Calculated properties

[r²SCAN] SnGa2In9 in Pmmm, neutral Ga vacancy, 24-atom simulation cell: avg. 1NN radial relaxation around the defect (+ outward, − inward) = -0.087 Å, displacement d_max of the most displaced host atom = 0.761 Å
[r²SCAN] YNi5B2 in Immm, neutral B vacancy, 32-atom cell: avg. 1NN radial relaxation around the defect (+ outward, − inward) = 0.013 Å, displacement d_max of the most displaced host atom = 0.139 Å
[r²SCAN] Zn2AgPd9 in P4/mmm, neutral Ag on the Pd site (site 2 of 4), 48-atom simulation cell: avg. 1NN radial relaxation around the defect (+ outward, − inward) = 0.020 Å, displacement d_max of the most displaced host atom = 0.048 Å
[GGA-PBEsol] HZO (HfZrO4) in I4_1/a, neutral Zr on the Hf site, 24-atom simulation cell: avg. 1NN radial relaxation around the defect (+ outward, − inward) = 0.016 Å, displacement d_max of the most displaced host atom = 0.017 Å
[r²SCAN] Ru3TaB in Pm-3m, neutral Ta on the Ru site, 35-atom simulation cell: avg. 1NN radial relaxation around the defect (+ outward, − inward) = 0.065 Å, displacement d_max of the most displaced host atom = 0.065 Å
[HSE] Ga4CdO7 in C2/c, neutral Ga vacancy (site 2 of 2), 24-atom simulation cell: avg. 1NN radial relaxation around the defect (+ outward, − inward) = 0.212 Å, displacement d_max of the most displaced host atom = 0.535 Å
[r²SCAN] ZrHf2C3 in P-3m1, neutral C vacancy (site 3 of 4), 36-atom simulation cell: avg. 1NN radial relaxation around the defect (+ outward, − inward) = 0.111 Å, displacement d_max of the most displaced host atom = 0.111 Å
[r²SCAN] Zr3Ta5C8 in C2/m, neutral C vacancy (site 1 of 4), 48-atom cell: avg. 1NN radial relaxation around the defect (+ outward, − inward) = 0.112 Å, displacement d_max of the most displaced host atom = 0.151 Å
[r²SCAN] GaLaSe2 in C2, neutral Se on the Ga site, 32-atom simulation cell: avg. 1NN radial relaxation around the defect (+ outward, − inward) = 0.324 Å, displacement d_max of the most displaced host atom = 0.500 Å
[r²SCAN] Zn2Ir2B in P4/mbm, neutral Zn vacancy, 40-atom simulation cell: avg. 1NN radial relaxation around the defect (+ outward, − inward) = -0.048 Å, displacement d_max of the most displaced host atom = 0.265 Å
[r²SCAN] Al6P5Sb in C2, neutral Al vacancy (site 3 of 3), 36-atom simulation cell: avg. 1NN radial relaxation around the defect (+ outward, − inward) = 0.170 Å, displacement d_max of the most displaced host atom = 0.876 Å
[r²SCAN] Al3Ga3As5Sb in Pm, neutral As vacancy (site 2 of 5), 24-atom simulation cell: avg. 1NN radial relaxation around the defect (+ outward, − inward) = -0.188 Å, displacement d_max of the most displaced host atom = 0.675 Å
[r²SCAN] In5Ga2As2Sb5 in R3m, neutral Sb-on-In antisite (site 3 of 5), 42-atom cell: avg. 1NN radial relaxation around the defect (+ outward, − inward) = 0.128 Å, displacement d_max of the most displaced host atom = 0.221 Å
[r²SCAN] Cu9Al4 in P-43m, neutral Al vacancy (11-fold site), 52-atom cell: avg. 1NN radial relaxation around the defect (+ outward, − inward) = -0.090 Å, displacement d_max of the most displaced host atom = 0.274 Å
[r²SCAN] SnHf3N2 in P6_3/mmc, neutral Hf vacancy (6-fold site), 36-atom simulation cell: avg. 1NN radial relaxation around the defect (+ outward, − inward) = 0.119 Å, displacement d_max of the most displaced host atom = 0.131 Å
[r²SCAN] Ti3Zr5N8 in P2/m, neutral Ti vacancy (site 1 of 3), 32-atom simulation cell: avg. 1NN radial relaxation around the defect (+ outward, − inward) = 0.131 Å, displacement d_max of the most displaced host atom = 0.134 Å
[r²SCAN] Sn3InAg12 in P4/mmm, neutral Sn vacancy (site 1 of 2), 32-atom simulation cell: avg. 1NN radial relaxation around the defect (+ outward, − inward) = -0.048 Å, displacement d_max of the most displaced host atom = 0.098 Å
[r²SCAN] Y5La3S8 in R-3m, neutral Y vacancy (site 2 of 3), 32-atom simulation cell: avg. 1NN radial relaxation around the defect (+ outward, − inward) = 0.100 Å, displacement d_max of the most displaced host atom = 0.125 Å
[r²SCAN] SnLa2CaN in P4/mmm, neutral La vacancy, 30-atom simulation cell: avg. 1NN radial relaxation around the defect (+ outward, − inward) = 0.135 Å, displacement d_max of the most displaced host atom = 0.300 Å
[r²SCAN] MoNb3 in P4/mmm, neutral Mo vacancy, 32-atom simulation cell: avg. 1NN radial relaxation around the defect (+ outward, − inward) = -0.055 Å, displacement d_max of the most displaced host atom = 0.056 Å
[r²SCAN] NiNa4TeO6 in P-1, neutral Ni vacancy, 48-atom simulation cell: avg. 1NN radial relaxation around the defect (+ outward, − inward) = 0.168 Å, displacement d_max of the most displaced host atom = 0.291 Å
[r²SCAN] ZnCu2Pd9 in P4/mmm, neutral Pd vacancy (site 1 of 4), 48-atom simulation cell: avg. 1NN radial relaxation around the defect (+ outward, − inward) = -0.056 Å, displacement d_max of the most displaced host atom = 0.083 Å
[r²SCAN] Sn6LaMg in P4/mmm, neutral Mg on the La site, 32-atom simulation cell: avg. 1NN radial relaxation around the defect (+ outward, − inward) = -0.086 Å, displacement d_max of the most displaced host atom = 0.099 Å
[r²SCAN] CuPt5Mg2 in I4/mmm, neutral Mg vacancy, 32-atom simulation cell: avg. 1NN radial relaxation around the defect (+ outward, − inward) = -0.043 Å, displacement d_max of the most displaced host atom = 0.073 Å